When Mg₃₁ZnO₃₂ (Pm3̄m, no. 221) is calculated with r2SCAN0, the volume is 9 Å³/atom. When Cs₂Pd₂Hg (Immm, no. 71) is calculated with r2SCAN, the volume is 31 Å³/atom. When chromium silicon telluride (CrSiTe₃) (R3̄, no. 148) is calculated with r2SCAN+rVV10, the exfoliation energy is 17.8 meV/Å². When Sr₂Ga (C2/m, no. 12) is calculated with r2SCAN+rVV10, the formation energy is -0.3 eV/atom. When the (100) surface of Sr2Pd2Sn (C2/c) is calculated with r2SCAN+rVV10, the work function is 2.6 eV. We ran r2SCAN on the (001) surface of Na2IrO3 (C2/m) and found that its work function is 2.0 eV. We ran HSE06 on ordered Sc₀.₂₅Ga₀.₇₅N (Cm, no. 8) and found that its volume is 12 Å³/atom. We ran r2SCAN on a (401̄)-oriented Lu₁₂BiSb₃O₂₈ surface (C2/m, no. 12) and found that its surface energy is 1.2 J/m2. When a (112̄3)-oriented Ti₂NbMo₂ surface (R3̄m, no. 166) is calculated with r2SCAN, the work function is 3.6 eV. We ran r2SCAN on the (0001) surface of potassium aluminum sulfate (KAl(SO₄)₂) (P3̄m1, no. 164) and found that its surface energy is 0.3 J/m2. When AlTaO₃ (C2/m, no. 12) is calculated with r2SCAN, the volume is 17 Å³/atom. We ran r2SCAN on Zr₄MoC₅ (R3̄m, no. 166) and found that its net magnetic moment is 0.0 μB/atom. We ran r2SCAN on Mn₄Co₃ (R3̄, no. 148) and found that its energy of the cheapest swap of two unlike atoms is -0.04 eV. We ran r2SCAN on the (311) surface of Zr6In2N (Fm-3m) and found that its work function is 3.6 eV. When 6H-perovskite Ba₃CoIr₂O₉ is calculated with r2SCAN, the elongation of the equilibrium shape is 1.08, the flatness of the equilibrium shape is 1, the share of the equilibrium shape on its main form of face is 40 %, the mean surface energy of the equilibrium shape is 0.84 J/m², the formation energy of a 5 nm particle is -1.818 eV per atom and the sphericity of the equilibrium shape is 0.93. We ran r2SCAN on Lu₇Y₈CoO₁₆(O₂)₈ (Cm, no. 8) and found that its shear modulus is 64 GPa and its Young's modulus is 171 GPa.